Calculated properties

InGaZnO<sub>4</sub> quenched into the amorphous state at 270 K ps⁻¹, Ga atom (bonded to 4 O; 3.85 Å from the defect) at an O vacancy (charge +2; the missing O was bonded to 1 In, 1 Ga and 1 Zn; nearest metals Zn at 2.0 Å, In at 2.3 Å, Ga at 2.5 Å, Zn at 3.1 Å and In at 3.3 Å) | DFT (r2SCAN) (remark: not checked against measurements; a learned potential made the glass; without the cell's charged background, about 0.2 eV higher per unit of positive charge; with the core hole its sign may differ) | initial-state Ga 1s binding-energy shift (relative to its element's mean in the defect-free film): 0.39 eV | initial-state Ga 1s binding-energy shift (relative to the same atom without the defect): 0.19 eV